Q: What does HSE06@PBE give for a (001)-oriented monoclinic zirconia surface (t_film = 10.4 Å)?
A: The ionization energy is 8.25 eV.